Calculated properties

In5Ga4Bi2 in C2/m / r2SCAN / interband ε2 (3 eV): 13 / interband ε2 (5 eV): 3.1